{"compound": "Ti3RbO5N", "space_group": "No. 12", "method": "r2SCAN+rVV10", "density ρ [g cm⁻³]": 3.93, "energy above the convex hull of competing phases [meV/atom]": 16, "atomization energy per atom [eV atom⁻¹]": 6.38}